Compound  Case  Theory  Remark  Result
amorphous mixed oxide of indium, gallium and zinc in the atomic proportions 10:1:1  O atom (bonded to 2 In and 1 Zn; 3.95 Å from the defect) at an O vacancy (charge 0; the missing O was bonded to 4 In; nearest metals In at 1.8 Å, In at 2.0 Å, In at 2.4 Å, In at 2.7 Å and In at 3.9 Å)  LAK on r2SCAN geometries  such values missed their lab check; a learned potential made the glass  ¹⁷O quadrupole coupling constant (C_Q) 2.64 MHz
amorphous mixed oxide of indium, gallium and zinc in the atomic proportions 1:1:2  O atom (bonded to 1 In, 1 Ga and 2 Zn; 3.16 Å from the defect) at an O vacancy holding one H (charge +1; as H on metal; the missing O was bonded to 2 In and 2 Zn; nearest metals Zn at 1.7 Å, In at 2.2 Å, In at 2.5 Å, Zn at 2.7 Å and Ga at 3.2 Å)  r2SCAN  such values missed their lab check; a learned potential made the glass  ¹⁷O quadrupole coupling constant (C_Q) 3.99 MHz; quadrupole asymmetry parameter η 0.50
amorphous oxide of In and Ga in the atomic ratio 2:1  O atom (neighbours Ga at 1.81 Å (which has 4 O), Ga at 1.91 Å (5 O), In at 2.18 Å (7 O); 3.74 Å from the defect) at an O vacancy holding one H (charge -1; as H on metal; the missing O was bonded to 1 In and 2 Ga; nearest metals In at 1.7 Å, Ga at 1.9 Å, Ga at 2.4 Å, In at 3.2 Å and Ga at 3.4 Å)  HSE06 on r2SCAN geometries  such values missed their lab check; a learned potential made the glass; it may ionize in a larger cell; metals trap two of the electrons, and in HSE06 such forms are almost never as stable as charge +1  ¹⁷O quadrupole coupling constant (C_Q) 5.56 MHz; quadrupole asymmetry parameter η 0.79
amorphous mixed oxide of indium, gallium and zinc in the atomic proportions 2:3:1  O atom (bonded to 1 In, 1 Ga and 1 Zn; 3.60 Å from the defect) at an O vacancy (charge 0; the missing O was bonded to 1 In and 2 Ga; nearest metals Ga at 1.7 Å, Ga at 1.8 Å, In at 2.6 Å, In at 3.2 Å and Zn at 3.5 Å)  LAK on r2SCAN geometries  such values missed their lab check; a learned potential made the glass  ¹⁷O quadrupole coupling constant (C_Q) 4.47 MHz
amorphous mixed oxide of indium, gallium and zinc in the atomic proportions 4:1:1  O atom (bonded to 3 In; 3.81 Å from the defect) at interstitial H (charge -1; as H on metal; nearest metals In at 1.8 Å, In at 2.1 Å, Zn at 3.0 Å, In at 3.1 Å and In at 3.4 Å)  r2SCAN  such values missed their lab check; a learned potential made the glass; usually not the lowest form at this charge  ¹⁷O quadrupole coupling constant (C_Q) 3.41 MHz; quadrupole asymmetry parameter η 0.56
amorphous Ga-Zn oxide (Ga:Zn = 5:1)  O atom (bonded to 3 Ga; 3.75 Å from the defect) at an O vacancy holding two H (charge 0; as two H on metals; the missing O was bonded to 3 Ga; nearest metals Ga at 1.7 Å, Ga at 1.9 Å, Ga at 2.0 Å, Ga at 3.2 Å and Zn at 3.2 Å)  HSE06 on r2SCAN geometries  such values missed their lab check; a learned potential made the glass; includes a lasting rearrangement of the glass  ¹⁷O quadrupole coupling constant (C_Q) 5.22 MHz
amorphous oxide of In and Zn in the atomic ratio 2:1  O atom (bonded to 3 In and 1 Zn at 1.94 to 2.35 Å) (the higher in coupling of 2 such), non-defective cell, melt-quench realization 3  r2SCAN with semicore states  such values missed their lab check; a learned potential made the glass  ¹⁷O quadrupole coupling constant (C_Q) 1.97 MHz
amorphous oxide of Ga and Zn in the atomic ratio 1:1  O atom (bonded to 1 Ga and 3 Zn; to 1 Ga and 2 Zn without the defect; 3.16 Å from the defect) at interstitial H (charge -1; as H on metal; nearest metals Zn at 1.6 Å, Zn at 1.6 Å, Ga at 2.7 Å, Ga at 3.0 Å and Ga at 3.4 Å)  HSE06 on r2SCAN geometries  such values missed their lab check; a learned potential made the glass; usually not the lowest form at this charge; includes a lasting rearrangement of the glass  ¹⁷O quadrupole coupling constant (C_Q) 3.54 MHz
amorphous oxide of In and Zn in the atomic ratio 5:1  O atom (bonded to 3 In; 2.66 Å from the defect) at interstitial H (charge +1; as a hydroxyl; nearest metals Zn at 2.5 Å, In at 2.6 Å, In at 2.6 Å, In at 3.0 Å and Zn at 3.2 Å)  HSE06 on r2SCAN geometries  such values missed their lab check; a learned potential made the glass  ¹⁷O quadrupole coupling constant (C_Q) 5.42 MHz
amorphous mixed oxide of indium, gallium and zinc in the atomic proportions 1:4:1  O atom (bonded to 3 Ga at 1.84 to 1.88 Å), non-defective cell, melt-quench realization 5  r2SCAN with semicore states  such values missed their lab check; a learned potential made the glass  ¹⁷O quadrupole coupling constant (C_Q) 5.43 MHz
amorphous mixed oxide of indium, gallium and zinc in the atomic proportions 1:1:4  O atom (bonded to 1 Ga and 3 Zn at 1.90 to 2.25 Å), non-defective cell, melt-quench realization 5  LAK on r2SCAN geometries  such values missed their lab check; a learned potential made the glass; the sign means little, as η is near 1  ¹⁷O quadrupole coupling constant (C_Q) -2.70 MHz
amorphous mixed oxide of indium, gallium and zinc in the atomic proportions 5:1:6  O atom (bonded to 1 In and 3 Zn; 3.21 Å from the defect) at an O vacancy holding one H (charge -1; as H on metal; the missing O was bonded to 1 In and 2 Zn; nearest metals Zn at 1.9 Å, Zn at 2.0 Å, In at 2.4 Å, In at 2.7 Å and Zn at 2.8 Å)  r2SCAN  such values missed their lab check; a learned potential made the glass; metals trap two of the electrons, and in HSE06 such forms are almost never as stable as charge +1; the sign means little, as η is near 1  ¹⁷O quadrupole coupling constant (C_Q) 1.41 MHz; quadrupole asymmetry parameter η 0.98
amorphous Ga-Zn oxide (Ga:Zn = 2:1)  O atom (of a hydroxyl; neighbours Ga at 1.88 Å (which has 5 O), Zn at 2.09 Å (5 O); H at 0.966 Å; 0.97 Å from the defect) at interstitial H (charge -1; as a hydroxyl; nearest metals Ga at 2.4 Å, Zn at 2.7 Å, Ga at 2.7 Å, Ga at 3.0 Å and Zn at 3.1 Å)  r2SCAN  such values missed their lab check; a learned potential made the glass; metals trap two of the electrons  ¹⁷O quadrupole coupling constant (C_Q) -6.82 MHz; quadrupole asymmetry parameter η 0.49
amorphous oxide of In and Zn in the atomic ratio 1:5  O atom (bonded to 4 Zn; 3.86 Å from the defect) at an O vacancy holding two H (charge +2; as one H on metal and a hydroxyl; the missing O was bonded to 4 Zn; nearest metals Zn at 1.7 Å, Zn at 2.0 Å, Zn at 2.2 Å, Zn at 2.6 Å and In at 3.1 Å)  LAK on r2SCAN geometries  such values missed their lab check; a learned potential made the glass; includes a lasting rearrangement of the glass; the sign means little, as η is near 1  ¹⁷O quadrupole coupling constant (C_Q) -2.01 MHz
amorphous In-Ga-Zn oxide (In:Ga:Zn = 3:2:1)  O atom (bonded to 1 In, 1 Ga and 1 Zn; 2.71 Å from the defect) at an O vacancy holding one H (charge -1; as H on metal; the missing O was bonded to 2 In and 2 Ga; nearest metals Ga at 1.6 Å, In at 2.1 Å, Ga at 2.2 Å, In at 2.8 Å and Zn at 3.4 Å)  r2SCAN  such values missed their lab check; a learned potential made the glass; it may ionize in a larger cell; metals trap two of the electrons, and in HSE06 such forms are almost never as stable as charge +1  ¹⁷O quadrupole coupling constant (C_Q) 6.05 MHz; quadrupole asymmetry parameter η 0.39
amorphous mixed oxide of indium, gallium and zinc in the atomic proportions 1:3:6  O atom (bonded to 1 In and 3 Zn; 2.98 Å from the defect) at two interstitial H from a split H2 (charge 0; as one H on metal and a hydroxyl; the metals nearest to either H are Zn at 1.7 Å, Zn at 1.8 Å, Ga at 2.3 Å, Zn at 2.5 Å and In at 2.7 Å)  r2SCAN  such values missed their lab check; a learned potential made the glass  ¹⁷O quadrupole coupling constant (C_Q) -2.44 MHz; quadrupole asymmetry parameter η 0.72
amorphous oxide of In and Ga in the atomic ratio 1:5  O atom (bonded to 3 Ga; 3.31 Å from the defect) at an O vacancy (charge +2; the missing O was bonded to 3 Ga; nearest metals Ga at 2.2 Å, Ga at 2.6 Å, Ga at 2.9 Å, Ga at 3.1 Å and Ga at 3.1 Å)  r2SCAN  such values missed their lab check; a learned potential made the glass  ¹⁷O quadrupole coupling constant (C_Q) 5.19 MHz; quadrupole asymmetry parameter η 0.37
amorphous oxide of In and Ga in the atomic ratio 1:1  O atom (bonded to 1 In and 2 Ga; 3.89 Å from the defect) at interstitial H (charge -1; as H on metal; nearest metals In at 1.7 Å, Ga at 2.7 Å, In at 2.8 Å, Ga at 2.8 Å and Ga at 3.4 Å)  LAK on r2SCAN geometries  such values missed their lab check; a learned potential made the glass; usually not the lowest form at this charge  ¹⁷O quadrupole coupling constant (C_Q) 3.72 MHz
amorphous In-Zn oxide (In:Zn = 1:1)  O atom (bonded to 2 In and 2 Zn; 2.97 Å from the defect) at interstitial H (charge -1; as H on metal; nearest metals Zn at 1.6 Å, Zn at 1.6 Å, In at 2.9 Å, In at 2.9 Å and In at 3.2 Å)  r2SCAN  such values missed their lab check; a learned potential made the glass; usually not the lowest form at this charge; includes a lasting rearrangement of the glass  ¹⁷O quadrupole coupling constant (C_Q) -3.94 MHz; quadrupole asymmetry parameter η 0.24
amorphous oxide of In and Zn in the atomic ratio 1:2  O atom (bonded to 4 Zn; 2.56 Å from the defect) at interstitial H (charge -1; as H on metal; nearest metals Zn at 1.6 Å, In at 2.2 Å, Zn at 2.4 Å, Zn at 3.1 Å and In at 3.3 Å)  HSE06 on r2SCAN geometries  such values missed their lab check; a learned potential made the glass; usually not the lowest form at this charge  ¹⁷O quadrupole coupling constant (C_Q) -2.07 MHz
amorphous mixed oxide of indium, gallium and zinc in the atomic proportions 2:1:1  O atom (bonded to 2 In and 1 Ga; 3.75 Å from the defect) at interstitial H (charge -1; as a hydroxyl; nearest metals Zn at 2.6 Å, Ga at 2.7 Å, In at 2.7 Å, In at 2.7 Å and Zn at 3.1 Å)  LAK on r2SCAN geometries  such values missed their lab check; a learned potential made the glass; it may ionize in a larger cell; metals trap two of the electrons, and in HSE06 such forms are almost never as stable as charge +1  ¹⁷O quadrupole coupling constant (C_Q) 4.51 MHz
amorphous oxide of In and Zn in the atomic ratio 1:3  O atom (bonded to 3 In and 1 Zn at 1.95 to 2.31 Å), non-defective cell, melt-quench realization 7  LAK on r2SCAN geometries  such values missed their lab check; a learned potential made the glass  ¹⁷O quadrupole coupling constant (C_Q) 2.38 MHz
amorphous mixed oxide of indium, gallium and zinc in the atomic proportions 3:1:2  O atom (bonded to 2 In and 1 Ga; 3.34 Å from the defect) at an O vacancy holding one H (charge -1; as H on metal; the missing O was bonded to 1 In and 2 Zn; nearest metals Zn at 1.8 Å, In at 1.9 Å, Zn at 1.9 Å, In at 3.1 Å and Ga at 3.5 Å)  HSE06 on r2SCAN geometries  such values missed their lab check; a learned potential made the glass; it may ionize in a larger cell; metals trap two of the electrons, and in HSE06 such forms are almost never as stable as charge +1  ¹⁷O quadrupole coupling constant (C_Q) 4.77 MHz
amorphous oxide of Ga and Zn in the atomic ratio 1:2  O atom (bonded to 1 Ga and 3 Zn; 3.76 Å from the defect) at an O vacancy holding one H (charge -1; as H on metal; the missing O was bonded to 1 Ga and 2 Zn; nearest metals Zn at 1.3 Å, Zn at 2.0 Å, Ga at 2.7 Å, Ga at 3.2 Å and Ga at 3.4 Å)  LAK on r2SCAN geometries  such values missed their lab check; a learned potential made the glass; metals trap two of the electrons, and in HSE06 such forms are almost never as stable as charge +1  ¹⁷O quadrupole coupling constant (C_Q) -2.42 MHz